DFT results

the reaction Ru(MeCp)2(g) + 12 O2(g) → Ru(s) + 12 CO2(g) + 7 H2(g) was studied in RPBE//rev-vdW-DF2 (remark: this method missed its lab check, putting depositions too far uphill), where its ΔEel for the reaction equals -46.75 eV, its free energy change of the reaction at 200 °C, 1 bar of each gas equals -50.79 eV, its free energy change of the reaction at 300 °C, 1 bar of each gas equals -51.45 eV and its free energy change of the reaction at 400 °C, 1 bar of each gas equals -52.13 eV.
Within rev-vdW-DF2, an ordered monolayer of the carboxylic acid C9H18O2 (R-COOH → RCOO* + ½ H2, R = octyl) on bare Ta(110) (5.21 molecules per nm², 2 per cell) (remark: not checked against measurements) is found to have a bare-surface work function Φ0 of 5.02 eV.
Within r2SCAN, a free-standing 0.78 nm diameter [110] nanowire of NbP (I41md) (14 atoms per repeat, as Nb7P7) is found to have a fractional coordination loss 1 − ⟨Z⟩/Z_bulk of the ideal cut (neighbors within 3.06 Å) of 29 % and a ratio of undercoordinated to total atoms Nuc/N_tot for the ideal bulk truncation of 86 %.
The reaction O-[C3H9Si]* + Hf(NEtMe)4 → O-Hf(NEtMe)3* + [C3H9Si]NEtMe (Hf(NEtMe)4 = tetrakis(ethylmethylamido)hafnium) at a full inhibitor layer of (dimethylamino)trimethylsilane (bound by SiMe3(NMe2) + H* → SiC3H9* + C2H7N; 2.5 per nm²) on amorphous HfO2 with 6.7 OH/nm² (supercell area 1.19 nm², p_gas = 10 Pa) was studied in transition-state theory on r2SCAN+rVV10 (remark: not checked against measurements; one patch of a glass that a learned potential made; with estimated vibrations), where its log10(A / s⁻¹) for the reaction from the adsorbed state at 250 °C equals 12.6 and its log k (base 10, k in s⁻¹) for the surface reaction from the adsorbed state at 250 °C equals -18.3.
Within r2SCAN, zinc-blende-type Al0.67Sc0.33N alloyed with B at a cation fraction of 4.17% (stress-free, Al30Sc16B2N48 SQS supercell, one configuration) (remark: not checked against measurements) is found to have a lattice parameter a of 4.507 angstrom.
Within B2GP-PLYP-D3(BJ)//ωB97X-D3(BJ), the gas-phase dissociation Ru(CO)(CNMe) → Ru(CNMe) + CO (CNMe: methyl isocyanide) (remark: not checked against measurements; a ground state's spin is unsure) is found to have a bond dissociation energy at 0 K of 2.34 eV.
Within harmonic transition-state theory on rev-vdW-DF2, the elementary step *AlH2(N(CH3)2) → *AlH2 + *N(CH3)2 on the (110) surface of molybdenum (remark: this method missed its lab check on barriers) is found to have a log10 of the forward rate constant in s⁻¹ at 200 °C of 8.4, a log10 of the forward rate constant in s⁻¹ at 300 °C of 9.2, a log10 of the forward rate constant in s⁻¹ at 400 °C of 9.9, a log10 of the reverse rate coefficient in s⁻¹ per surface site at 300 °C, for unit coverages of the reacting species of 7.8 and a log10 of the reactive uptake coefficient per gas-surface collision at T = 300 °C of 0.0.
Within scalar-relativistic MP2, an isolated O⁰–Cs⁰ atom pair (collision treated classically, repulsive wall only, lowest state found, as a function of relative translational energy) (remark: not checked against measurements) is found to have a transport cross-section σtr at E = 100 eV of 3.18 Å², a transport cross-section σtr at E = 300 eV of 1.94 Å², a transport cross-section σtr at E = 1000 eV of 0.937 Å² and a transport cross-section σtr at E = 3000 eV of 0.429 Å².
Within B2GP-PLYP-D3(BJ)//ωB97X-D3(BJ), the gas-phase dissociative electron attachment e⁻ + Pt(CO)2(SMe2) → Pt(CO)2⁻ + Me2S (remark: not checked against measurements) is found to have a thermochemical reaction threshold ΔE(0 K) of -0.03 eV.
PtAl (P213) was studied in RPBE (remark: not checked against measurements), where its unbound Schottky defect formation energy per f.u. equals 2.88 eV, its formation energy of a well-separated antisite pair equals 3.56 eV, its Pt Frenkel defect formation energy per pair, non-interacting limit equals 5.10 eV and its Al Frenkel defect formation energy per pair, non-interacting limit equals 6.18 eV.
A Zn atom (bonded to 4 O; 3.30 Å from the defect) at an O vacancy (charge +2; the missing O was bonded to 1 Ga and 2 Zn; nearest metals Ga at 1.8 Å, Zn at 2.6 Å, Zn at 3.0 Å, Zn at 3.3 Å and Zn at 3.5 Å) in amorphous indium gallium zinc oxide with an atomic ratio of In:Ga:Zn = 1:3:6 was studied in HSE06 on r2SCAN geometries (remark: such values missed their lab check; a learned potential made the glass; includes a lasting rearrangement of the glass), where its ⁶⁷Zn quadrupolar coupling constant C_Q equals 19.3 MHz.
La-doped polar orthorhombic Hf0.5Zr0.5O2 (Pca2₁) with La on 6.25% of cation sites and charge-compensating vacancies on 1.56% of O sites (film orientation (111), +3% biaxial strain, single quasi-random Hf15Zr15La2O63 supercell, lowest unconstrained path located for switching 32 formula units) was studied in r2SCAN+rVV10 (remark: not checked against measurements), where its ferroelectric switching barrier equals 30.2 meV per formula unit.